DFT results

* barium silver sulfide BaAg2S2 (P-3m1): HSE calculated smallest direct gap 2.00 eV
* Li2SnF6 (lithium hexafluorostannate) (P-31m): HSE calculated smallest direct gap 7.87 eV